mBEEF predicts that a (1 1 0) slab of MgZr2Pt (P4mm) (4.7 Å slab) (remark: doubtful: it includes the strain energy of another functional's geometry) has a surface energy σ of 1.41 J m⁻². PBEsol gives TiRuRhZn (F-43m) an average volume per atom of 13.6 A^3/atom. r2SCAN+SOC gives a (0 0 1) slab of Co2PdNi6 (C2/m) (7.1 Å slab) a density of electronic states g(E) within roughly 0.2 eV on either side of the Fermi level of 1.160 states/eV per atom, a maximum site-projected spin moment of 2.039 μB and a max. abs. orbital moment on a single atom of 0.087 μB. AM05 predicts that a tin-on-gallium substitution in GaAl2B2As5 (R3m) (substituted fraction x = 1/4) has a calculated widest DOS gap near the Fermi level E_F of 0.448 eV and a calculated electronic gap between occupied and empty levels of 0.000 eV.